Simulation summary

Hf0.5Zr0.5O2 (polar orthorhombic, No. 29) doped with Sr and W on 3.12% and 3.12% of the cation sites respectively (no applied stress, one SQS realization with cell contents Hf15Zr15SrWO64) was studied in r2SCAN+rVV10, where its volume per cation site equals 33.79 Å³ and its mean polar displacement of the anions from their fluorite sites equals 0.282 Å.